According to r²SCAN, Y3AgSn3 (space group No. 12) has a mean Bader charge (Y) of 1.56 e, a mean Bader charge (Ag) of -0.80 e and a mean Bader charge (Sn) of -1.30 e. At the r²SCAN level, Mn3Sn (space group No. 223) shows a states at the Fermi level of 0.63 per eV per atom. At the r²SCAN level, Pd4Pt (space group No. 87) shows a mean Bader charge (Pd) of 0.05 e and a mean Bader charge (Pt) of -0.20 e. According to r²SCAN, CaMgAuGa (space group No. 36) has a calculated band gap of 0.00 eV. At the r²SCAN+rVV10 level, ZnAl4S7 (space group No. 31) shows a mean electron effective mass of 0.56 m_e. According to HSE06, Mo(S2O5)(SO4) (space group No. 9) has a calculated least direct gap of 2.18 eV. At the r²SCAN level, Sr2Ca3Ag2 (space group No. 12) shows a mean Bader basin volume (Sr) of 28.2 Å³, a mean Bader basin volume (Ca) of 28.1 Å³ and a mean Bader basin volume (Ag) of 57.0 Å³. At the r²SCAN level, HfNbNiSi2 (space group C2/m) shows a nearest neighbours (Ni–Si) of 2.23 Å, a nearest neighbours (Hf–Si) of 2.66 Å and a nearest neighbours (Nb–Si) of 2.66 Å. At the r²SCAN+rVV10 level, Na5AuSb2 (space group No. 166) shows a volume of 26.8 Å³/atom. At the r²SCAN level, ScMgIn (space group No. 194) shows a resistivity times mean free path along worst axis of 18.4 ×10⁻¹⁶ Ω m² and a spin polarisation of current of -13 %. At the r²SCAN level, ordered ScTe0.25Se0.75 (space group No. 47) shows an electrons per atom (filled shells, Sc 3d) of 2.0, a band centre from the Fermi level (filled shells, Sc 3d) of -3.09 eV, an electrons per atom (filled shells, Te 5s) of 1.7, a band centre from the Fermi level (filled shells, Te 5s) of -13.12 eV, an electrons per atom (filled shells, Te 5p) of 4.7 and a band centre from the Fermi level (filled shells, Te 5p) of -4.68 eV. According to r²SCAN, ScAg6Al6 (space group Immm) has an interband ε2 (0.5 eV) of 90, an interband ε2 (0.75 eV) of 71, an interband ε2 (1 eV) of 49, an interband ε2 (1.25 eV) of 41, an interband ε2 (1.5 eV) of 35 and an interband ε2 (2 eV) of 27.